Simulation summary

| compound | space group | case | method | result |
|---|---|---|---|---|
| delafossite LaCuO2 | - | uniaxial strain ∥ [11-20]: +3%, transverse dimensions constant | MS1 | energy relative to the unstrained cell 6.995 meV/atom; uniaxial stress, positive in tension 4.311 GPa |
| Ba2CaZn3O3S3 | R3 | (0001) in-plane biaxial strain of -4.5% | MS1 | energy relative to the unstrained cell 33.11 meV/atom; mean in-plane stress, positive in tension -6.293 GPa |
| rock-salt PbSe | Fm-3m | (110) in-plane biaxial strain of +2.4% | PET-OMAD-S (machine-learned potential) | energy relative to the unstrained cell 7.804 meV/atom; mean in-plane stress, positive in tension 1.785 GPa |
| AcHgO6I | P312 | +1.5% biaxial strain in the (0001) plane | MACE-MPA-0 (machine-learned potential) | energy relative to the unstrained cell 3.830 meV/atom; mean in-plane stress, positive in tension 2.502 GPa |
| scheelite-type CaMoO4 | I41/a | +1% uniaxial strain along [001] | MACE-MPA-0 (machine-learned potential) | energy relative to the unstrained cell 0.375 meV/atom; uniaxial stress, positive in tension 0.866 GPa |
| CuAu-ordered CuInS2 | - | (001) in-plane biaxial strain of +0.5% | BEEF-vdW | energy relative to the unstrained cell 0.240 meV/atom; mean in-plane stress, positive in tension 0.347 GPa |
| double perovskite LiLa2NbO6 | - | (001) in-plane biaxial strain of +1% | r2SCAN meta-GGA | energy relative to the unstrained cell 1.273 meV/atom; mean in-plane stress, positive in tension 1.554 GPa |
| Y2ScInN4 | Cmmm | -2% axial strain in the [010] direction | SevenNet-l3i5 (machine-learned potential) | energy relative to the unstrained cell 3.353 meV/atom; uniaxial stress, positive in tension -4.048 GPa |
| Cs2NaFeCl6 double perovskite | Fm-3m | +1.5% shear strain between [001] and [110] | MACE-MPA-0 (machine-learned potential) | energy relative to the unstrained cell 0.175 meV/atom; shear stress 0.132 GPa |
| Ca4MgTe5 | Immm | (001) in-plane biaxial strain of +2% | DFT-LDA | energy relative to the unstrained cell 6.558 meV/atom; mean in-plane stress, positive in tension 1.734 GPa |
| TiNiGe | Pnma | (001) in-plane biaxial strain of +0.75% | DFT (PBEsol) | energy relative to the unstrained cell 1.413 meV/atom; mean in-plane stress, positive in tension 2.206 GPa |
| wurtzite BP | - | -1.6% axial strain in the [11-20] direction | GFN1-xTB (tight binding) | energy relative to the unstrained cell 3.376 meV/atom; uniaxial stress, positive in tension -5.709 GPa |
| MgO | Fm-3m | +1.5% uniaxial strain along [111] | DFT-LDA | energy relative to the unstrained cell 2.264 meV/atom; uniaxial stress, positive in tension 5.242 GPa |
| SrCoO6Br | P312 | -1% axial strain in the [0001] direction | DFT (PBEsol) | energy relative to the unstrained cell 0.487 meV/atom; uniaxial stress, positive in tension -1.250 GPa |
| Sr4Te3 | R-3m | -1% axial strain in the [11-20] direction | r2SCAN meta-GGA | energy relative to the unstrained cell 0.489 meV/atom; uniaxial stress, positive in tension -0.385 GPa |
| Sr2GeO4 | I4/mmm | (001) in-plane biaxial strain of +1% | r2SCAN meta-GGA | energy relative to the unstrained cell 1.683 meV/atom; mean in-plane stress, positive in tension 2.291 GPa |
| SiC | I2_12_12_1 | biaxially strained by +1% in the (001) plane, cell otherwise fixed | vdW-DF3-opt2 | energy relative to the unstrained cell 2.575 meV/atom; mean in-plane stress, positive in tension 3.858 GPa |
| chalcopyrite ZnSiP2 | I-42d | -1% biaxial strain in the (100) plane | r2SCAN meta-GGA | energy relative to the unstrained cell 2.000 meV/atom; mean in-plane stress, positive in tension -1.652 GPa |
| Sr2CdO3 | Imm2 | +1.6% biaxial strain in the (001) plane | SevenNet-l3i5 (machine-learned potential) | energy relative to the unstrained cell 4.289 meV/atom; mean in-plane stress, positive in tension 2.562 GPa |
| Al2AsSb | I-42d | (001) in-plane biaxial strain of +1.2% | PET-MAD-S 1.6 (machine-learned potential) | energy relative to the unstrained cell 2.005 meV/atom; mean in-plane stress, positive in tension 1.019 GPa |
| Ga2Al3As5 | Cm | uniaxial strain ∥ [100]: -2.4%, transverse dimensions constant | SevenNet-0 (machine-learned potential) | energy relative to the unstrained cell 4.956 meV/atom; uniaxial stress, positive in tension -2.834 GPa |
| ScGaN2 | Cm | -1% axial strain in the [010] direction | DFT (PBEsol) | energy relative to the unstrained cell 0.751 meV/atom; uniaxial stress, positive in tension -1.964 GPa |
| ScAl4N5 | I-4m2 | -2.25% axial strain in the [100] direction | rVV10 | energy relative to the unstrained cell 5.220 meV/atom; uniaxial stress, positive in tension -6.477 GPa |
| InGaBAlP4 | Pm | -1.2% axial strain in the [001] direction | DFT-LDA | energy relative to the unstrained cell 1.293 meV/atom; uniaxial stress, positive in tension -1.839 GPa |
| TiSi3C4 | P3m1 | +2.4% uniaxial strain along [0001], other dimensions held | PET-OMAD-S (machine-learned potential) | energy relative to the unstrained cell 8.293 meV/atom; uniaxial stress, positive in tension 9.684 GPa |
| layered LiCoO2 | - | +1.2% axial strain in the [1-100] direction | DFT (PBEsol) | energy relative to the unstrained cell 1.122 meV/atom; uniaxial stress, positive in tension 3.792 GPa |
| MgIrGa | I4mm | (001) in-plane biaxial strain of +2% | PET-OMat-S (machine-learned potential) | energy relative to the unstrained cell 4.771 meV/atom; mean in-plane stress, positive in tension 2.483 GPa |
| Mg2PbS3 | P-3m1 | -1% biaxial strain in the (0001) plane | r2SCAN meta-GGA | energy relative to the unstrained cell 1.779 meV/atom; mean in-plane stress, positive in tension -1.358 GPa |
| scheelite-type HfSiO4 | - | (110) in-plane biaxial strain of -2.4% | DFT (PBEsol) | energy relative to the unstrained cell 15.37 meV/atom; mean in-plane stress, positive in tension -10.69 GPa |
| Ga4As2BiP | I-4 | (110) in-plane biaxial strain of -0.8% | PET-OMat-S (machine-learned potential) | energy relative to the unstrained cell 1.155 meV/atom; mean in-plane stress, positive in tension -0.955 GPa |
| Al3As2Sb | Imm2 | (010) in-plane biaxial strain of +1.5% | DFT (PBEsol) | energy relative to the unstrained cell 4.477 meV/atom; mean in-plane stress, positive in tension 1.932 GPa |
| HfSn2S4Se2 | Cm | (001) in-plane biaxial strain of +2.4% | r2SCAN+D3(BJ) | energy relative to the unstrained cell 12.02 meV/atom; mean in-plane stress, positive in tension 3.218 GPa |